Q: What does HSE06 with spin–orbit coupling give for ZrI2 (zirconium diiodide) (Pmn21)?
A: The intrinsic carrier concentration at room temperature is 2.4e+14 cm⁻³.

Q: What does r2SCAN+rVV10 give for Ba6RhN (C2/m)?
A: The Fermi-level density of states is 0.54 per eV per atom and the γ_band is 10.24 mJ/(mol K²).

Q: What does r2SCAN with spin–orbit coupling give for Sc2Co2Si (Immm)?
A: The orbital moment μ_L of Sc for b-axis magnetisation is -0.010 μ_B, the orbital moment μ_L of Si for b-axis magnetisation is 0.003 μ_B, the orbital magnetic moment of scandium with spins along c is -0.004 μ_B, the orbital magnetic moment of cobalt with spins along c is 0.050 μ_B and the orbital magnetic moment of silicon with spins along c is 0.002 μ_B.

Q: What does DFT (r2SCAN) give for AgCu2F4 (C2/c)?
A: The C66 is 4.2 GPa.

Q: What does DD-RSH-CAM give for a native O interstitial in BaTiO3 (barium titanium oxide) (Amm2) (remark: further charges may be stable; By its imaginary polar vibration the perfect crystal would distort at 0 K, and these numbers are for the undistorted form)?
A: The charge-state transition level (0/+1) referenced to the VBM is 1.28 eV, the charge-state transition level (0/+1) under the CBM is 3.65 eV, the charge-state transition level (-2/0) referenced to the VBM is 3.55 eV and the charge-state transition level (-2/0) under the CBM is 1.38 eV.

Q: What does HSE06 with spin–orbit coupling give for mobile holes (h⁺) in Sr2GeTe2S2 (P21/m)?
A: The Seebeck coefficient α for a doping density of 1e+21/cm³ at room temperature is 21 uV/K.

Q: What does r2SCAN+rVV10 with HSE06 band edges give for Pnma Bi2S3(100) on Immm RbO(011)?
A: The CBM of Bi2S3 relative to RbO is -3.18 eV.

Task: estimate the r2SCAN+rVV10 result for Ba3La2PuTe6 (C2/m).
Answer: mean atoms-in-molecules (AIM) basin volume for Ba 29.2 Å^3, mean atoms-in-molecules (AIM) basin volume for La 25.0 Å^3, mean atoms-in-molecules (AIM) basin volume for Pu 25.4 Å^3 and mean atoms-in-molecules (AIM) basin volume for Te 47.7 Å^3

Q: What does r2SCAN+rVV10 with HSE06 band edges give for a W-on-S antisite defect in I-copper tungsten sulfide (I-42m) (growth conditions most conducive to defect formation) (remark: further charges may be stable)?
A: The E_form at the VBM (q = +3) is 6.64 eV.

Task: estimate the r2SCAN+rVV10 result for CoGe2(110) (Cmce) grown on CuGaSe2(101) (I-42d).
Answer: interface dipole Δ -0.08 eV

Task: estimate the DFT (r2SCAN) result for Na2SiO3 (sodium metasilicate) (Cmc21) (remark: signs depend on the cell's orientation).
Answer: Pockels tensor component r33 -0.36 pm/V and Pockels tensor component r23 0.19 pm/V

Q: What does r2SCAN with HSE06 band edges give for W on Nb's site in Sr2DyNbO6 (P21/c)?
A: The zero-phonon line energy E_ZPL for capture of a hole by the defect with charge 0 is 4.16 eV, the structural relaxation energy after a defect of charge 0 captures a hole is 0.89 eV, the mean phonon energy of the q → q + 1 hole-capture transition with q = 0 is 82 meV, the S (Huang–Rhys, lower bound) for h⁺ capture at q = 0 is 10.9, the classical nonradiative hole-trapping barrier (defect charge 0 before capture) is 2.98 eV and the free-to-bound emission peak (radiative hole capture, initial q = 0) is 3.27 eV.

Task: estimate the DFT (r2SCAN) result for the Mössbauer hyperfine parameters of 193Ir in LaTiIr (P4/nmm).
Answer: Ir Mössbauer ΔE_Q 2.35 mm/s, EFG V_zz (Ir) 15.2 ×10²¹ V/m² and EFG asymmetry parameter η at the Ir site 0.00

Q: What does DFT (r2SCAN) give for GaPO4 (gallium orthophosphate) (C2221) (at T = 300 K)?
A: The phonon frequency below which 50% of the heat is carried for a grain size of 100 nm is 69 cm^-1 and the phonon frequency below which 90% of the heat is carried for a grain size of 100 nm is 141 cm^-1.

Task: estimate the DFT (r2SCAN) result for Ti3VAl2 (Cmmm).
Answer: spin-wave stiffness coefficient 1030 meV Å² and exchange stiffness A 3.5 pJ/m

Q: What does r2SCAN+rVV10 with HSE06 band edges give for Nb on Mo's site in ZrMo2O8 (C2/m) (in the growth that favours it most)?
A: The E_form at the VBM (q = +3) is -0.78 eV, the E_form at the VBM (q = +2) is -0.33 eV, the E_form at the VBM (q = 0) is 2.61 eV and the E_form at the VBM (q = -1) is 3.71 eV.

Q: What does DFT (r2SCAN) give for MnPdPtGa (I-4m2)?
A: The EFG V_zz (Pt) is -5.81 ×10²¹ V/m² and the EFG asymmetry parameter η at the Pt site is 0.52.

Q: What does DFT (r2SCAN) give for the Mössbauer hyperfine parameters of 193Ir in Rh3Ir2Pt3 (Immm)?
A: The Ir Mössbauer ΔE_Q is 0.09 mm/s.

Q: What does r2SCAN with spin–orbit coupling give for Cr2AgAu9 (P4/mmm)?
A: The orbital magnetic moment of chromium with spins along the a axis is -0.030 μ_B.

Q: What does r2SCAN+rVV10 give for a neutral vacant Hg site in Ag2HgSiSe4 (I-42m) (Hg-rich growth conditions) (remark: ends as Ag on Hg's site beside a vacancy of Ag)?
A: The formation enthalpy is 0.76 eV.

Task: estimate the r2SCAN with spin–orbit coupling result for holes in YBiSe3 (P21/m) (remark: The undoped crystal's own electrons and holes change the coefficient by 10 μV/K or more up to 10¹⁸ per cm³ at 900 K, and the second set's often at heavier doping and lower temperature too. Those values hang on the gap, and on giving electrons and holes the same relaxation time. r2SCAN usually makes a gap too narrow. HSE06 gives these bands a gap of 1.04 eV).
Answer: maximum PF/τ at 600 K with a Seebeck coefficient of at least 100 μV/K in magnitude 11 ×10¹⁰ W/(m K² s)

Q: What does DFT (r2SCAN) give for a neutral vacant S site in apatite-type Sr10(PO4)6S (S-rich growth conditions)?
A: The formation energy without structural relaxation is 4.93 eV and the change in total magnetic moment is 0.0 μ_B.

Task: estimate the DFT (r2SCAN) result for Sr3Mg2 (R-3c).
Answer: ρλ product along the least favorable axis 38.6 ×10⁻¹⁶ Ω m²

Task: estimate the DFT (r2SCAN) result for MgPt2Si2 (C2/m).
Answer: EFG asymmetry parameter η at the Si site 0.08